Simulation summary

## ScYN₂ (P4/mmm, no. 123), -4.5% strain applied along the [100] axis
PBEsol results
minimum optical phonon frequency ω_min at the Γ point (imaginary modes negative): -183.8 1/cm